First-principles data

When a Mo substitutional on vanadium in LaV3O9 [#11] (4f site at (0.44, 0.57, 0.3)) is calculated with r2SCAN with HSE06 band edges, the unpaired electron number in the q = +1 state is 0.00 and the unpaired electron number in the q = 0 state is 1. When a N substitutional on S in Ca2P2S6 [#14] (Wyckoff position 4e at (0.08, 0.19, 0.93)) is calculated with r2SCAN with HSE06 band edges, the unpaired electron number in the q = +1 state is 0.00, the unpaired electron number in the q = 0 state is 1 and the unpaired electron number in the q = -1 state is 0.00. When a vacant Zr site in Ba2ZrTiO6 [#225] is calculated with r2SCAN with HSE06 band edges, the unpaired electron number in the q = +2 state is 0.00, the unpaired electron number in the q = +1 state is 1, the unpaired electron number in the q = 0 state is 0.00 and the unpaired electron number in the q = -4 state is 0.00. When Al on Zn's site in RbZn2(HPO4)(PO4) [P-1] (site 2i at 0.11 0.12 0.77) is calculated with r2SCAN with HSE06 band edges, the unpaired electron number in the q = +1 state is 0.00, the unpaired electron number in the q = 0 state is 1 and the unpaired electron number in the q = -1 state is 0.00. When N on Si's site in Si2(CN2)N2 [Aea2] is calculated with r2SCAN with HSE06 band edges, the unpaired electron number in the q = +1 state is 0.00, the unpaired electron number in the q = 0 state is 1, the unpaired electron number in the q = -1 state is 0.00, the unpaired electron number in the q = -2 state is 1 and the unpaired electron number in the q = -3 state is 0.00. When a Zr substitutional on Y in Sr2YAg5S6 [#12] is calculated with r2SCAN with HSE06 band edges (remark: further charges may be stable), the unpaired electron number in the q = +1 state is 0.00 and the unpaired electron number in the q = 0 state is 1. We ran r2SCAN with HSE06 band edges on Al on Ti's site in TiGeO4 [Cmmm] (remark: further charges may be stable) and found that its unpaired electron number in the q = 0 state is 1 and its unpaired electron number in the q = -1 state is 0.00. When the H interstitial in W2MoSe6 [#187] is calculated with r2SCAN+rVV10 with HSE06 band edges, the unpaired electron number in the q = +1 state is 0.00, the unpaired electron number in the q = 0 state is 1 and the unpaired electron number in the q = -1 state is 0.00.